## CaYNi4Si4 (P4/mmm)
DFT (r2SCAN) results
volume: 14.9 Å3/atom

## Ag2ZnCl4 (Fd-3m)
DFT (r2SCAN) results
volume: 23.0 Å3/atom

## V2CN (P63/mmc)
DFT (r2SCAN) results
volume: 8.8 Å3/atom

## CdAl6B10 (P-6m2)
DFT (r2SCAN) results
volume: 9.8 Å3/atom